Calculated properties

[SevenNet-0 (machine-learned potential)] In3PtTi12 (P4/mmm), neutral platinum-on-indium antisite defect (Pt_{In}) (site 2 of 2), 32-atom supercell, elemental reference states: defect formation energy = -1.49 eV
[SevenNet-0 (machine-learned potential)] Cd2OS (Cm), neutral O vacancy (site 1 of 2), 32-atom cell, from the pure elements: defect formation energy = 2.81 eV
[r²SCAN+SOC] Cd5HgS3Se3 (Cm), neutral vacancy on the selenium sublattice (V_{Se}) (site 3 of 3), 36-atom supercell, elemental reference states (remark: doubtful: it includes the strain energy of another functional's geometry): defect formation energy = 3.10 eV
[HSE] AlCNbW (P-3m1), neutral aluminum-on-carbon antisite defect (Al_{C}) (next to 6 W), 32-atom supercell, elemental reference states (remark: doubtful: it includes the strain energy of another functional's geometry): defect formation energy = 4.42 eV
[vdW-DF2] AlB2-type ScZn2, neutral vacancy on the zinc sublattice (V_{Zn}), Sc-rich case, periodic cell with 36 atoms (remark: doubtful: it includes the strain energy of another functional's geometry): defect formation energy = 0.78 eV
[SCAN+rVV10] FeNbRu2 (Fm-3m), neutral niobium-on-ruthenium antisite defect (Nb_{Ru}), 32-atom supercell, elemental reference states (remark: doubtful: it includes the strain energy of another functional's geometry): defect formation energy = 0.93 eV
[LDA] MgS7TeZn7 (P1), neutral vacancy on the zinc sublattice (V_{Zn}) (site 6 of 7), 32-atom supercell, elemental reference states (remark: doubtful: it includes the strain energy of another functional's geometry): defect formation energy = 3.79 eV
[SevenNet-l3i5 (machine-learned potential)] CGe2Sn (P-6m2), neutral vacancy on the germanium sublattice (V_{Ge}) (next to 4 Ge), 32-atom supercell, elemental reference states: defect formation energy = 0.19 eV
[r²SCAN] BiO3Sc (R-3), neutral vacancy on the bismuth sublattice (V_{Bi}), 30-atom supercell, elemental reference states: defect formation energy = 4.19 eV
[r²SCAN+rVV10] C6MoSi2Ta3 (P3m1), neutral vacancy on the tantalum sublattice (V_{Ta}) (site 1 of 3), 48-atom supercell, elemental reference states (remark: doubtful: it includes the strain energy of another functional's geometry): defect formation energy = 4.38 eV
[GGA-PBEsol] Al5NiSc3 (P31m), neutral argon at an interstitial site (Ar_{i}), 27-atom supercell, elemental reference states: defect formation energy = 6.13 eV
[GGA-PBEsol] Ca2BiSbO6 (R3), neutral Ca-on-Sb antisite, 40-atom cell, from the pure elements: defect formation energy = 0.34 eV
[vdW-DF2] MoNi3Pt4 (C2/m), neutral vacancy on the nickel sublattice (V_{Ni}) (next to 4 Mo and 8 Pt), 32-atom supercell, elemental reference states (remark: doubtful: it includes the strain energy of another functional's geometry): defect formation energy = 0.24 eV
[optPBE-vdW] Cu5Rh3 (R-3m), neutral vacancy on the rhodium sublattice (V_{Rh}), Rh-rich case, periodic cell with 32 atoms (remark: doubtful: it includes the strain energy of another functional's geometry): defect formation energy = 0.72 eV
[SOGGA] CoPRh (P4/nmm), neutral phosphorus-on-cobalt antisite defect (P_{Co}), 24-atom supercell, elemental reference states (remark: doubtful: it includes the strain energy of another functional's geometry): defect formation energy = 2.27 eV
[OFR2] Ag2Cl6Rh (R-3), neutral rhodium-on-silver antisite defect (Rh_{Ag}), 36-atom supercell, elemental reference states (remark: doubtful: it includes the strain energy of another functional's geometry): defect formation energy = -1.02 eV
[MACE-MPA-0 (machine-learned potential)] Ag5Al3 (P-4m2), neutral vacancy on the silver sublattice (V_{Ag}) (site 3 of 4), Ag-rich case, periodic cell with 32 atoms: defect formation energy = 0.50 eV
[GGA-PBEsol] Mo4NbSSe9, neutral molybdenum-on-selenium antisite defect (Mo_{Se}) (site 2 of 5) in a sheet, 30-atom supercell, elemental reference states: defect formation energy = 3.88 eV
[GGA-PBEsol] Cd3Hg2Te6Zn (Pm), neutral cadmium-on-tellurium antisite defect (Cd_{Te}) (site 1 of 6), 24-atom supercell, elemental reference states: defect formation energy = 2.06 eV
[r²SCAN] Bi3Yb4 (I-43d), neutral ytterbium-on-bismuth antisite defect (Yb_{Bi}), Yb-rich case, periodic cell with 28 atoms: defect formation energy = 1.29 eV
[SevenNet-l3i5 (machine-learned potential)] C2PtU2 (I4/mmm), neutral boron at an interstitial site (B_{i}), 25-atom supercell, elemental reference states: defect formation energy = 0.24 eV
[r²SCAN] Pb2Se2SnTe (P-3m1), neutral vacancy on the selenium sublattice (V_{Se}), 24-atom supercell, elemental reference states: defect formation energy = 2.40 eV
[HSE] Ra2ZrO4 (I4/mmm), neutral Ra vacancy, 35-atom cell, from the pure elements (remark: doubtful: it includes the strain energy of another functional's geometry): defect formation energy = 8.59 eV
[GGA-PBEsol] AgGa6Sn (P4/mmm), neutral Ga vacancy (next to 2 Ag, 8 Ga and 2 Sn), 32-atom cell, from the pure elements (remark: doubtful): defect formation energy = 0.30 eV
[PET-OMat-S (machine-learned potential)] LiNbO6Sc2 (R3), neutral vacancy on the scandium sublattice (V_{Sc}) (site 2 of 2), 40-atom supercell, elemental reference states: defect formation energy = 12.84 eV
[r²SCAN] IrSiTa (Pnma), neutral iridium-on-silicon antisite defect (Ir_{Si}), 24-atom supercell, elemental reference states: defect formation energy = 2.35 eV
[TM] MgPd14Ti (P4/mmm), neutral vacancy on the palladium sublattice (V_{Pd}) (site 1 of 5), 32-atom supercell, elemental reference states (remark: doubtful: it includes the strain energy of another functional's geometry): defect formation energy = 1.83 eV
[optB88-vdW] VMo5Ge2 (P-4m2), neutral Ge-on-Mo antisite (next to 2 V), 32-atom cell, from the pure elements (remark: doubtful: it includes the strain energy of another functional's geometry): defect formation energy = 1.85 eV
[PET-MAD-S 1.6+D3(BJ) (machine-learned potential)] HfSSe (P3m1), neutral vacancy on the hafnium sublattice (V_{Hf}) (site 5 of 5), 45-atom supercell, elemental reference states: defect formation energy = 7.70 eV
[r²SCAN+rVV10] tavorite LiFeSO4F (P-1), neutral Li vacancy, 32-atom cell, from the pure elements (remark: doubtful: it includes the strain energy of another functional's geometry): defect formation energy = 2.76 eV
[GGA-PBEsol] Fe2LiN3Sr2 (C2/c), neutral vacancy on the strontium sublattice (V_{Sr}), 32-atom supercell, elemental reference states: defect formation energy = 2.78 eV
[SevenNet-l3i5 (machine-learned potential)] NaBa4B3N6 (Im-3m), neutral Ba interstitial, 28-atom cell, from the pure elements: defect formation energy = 3.74 eV